DFT results

Task: estimate the DFT (LDA) result for a freestanding sheet of Sb4Se3Te3 (Pm) (1 layer thick) (remark: doubtful).
Answer: CBM depth below vacuum 4.41 eV

Task: estimate the HSE06@PBE result for InP(110) surface (6.3 Å slab).
Answer: CBM depth below vacuum 4.34 eV
Experiment gives the (110) surface of InP (F-43m) an electron affinity of 4.38 eV (single crystal, (110) face, photoelectric threshold minus gap).

Q: What does DFT (LDA) give for a freestanding sheet of WSSe (R3m) (thickness of 3 layers) (remark: doubtful)?
A: The CBM depth below vacuum is 5.29 eV.

Task: estimate the PBE+D3(BJ) result for a freestanding sheet of In2SeS (P63mc) (thickness of 2 layers) (remark: doubtful).
Answer: CBM depth below vacuum 4.84 eV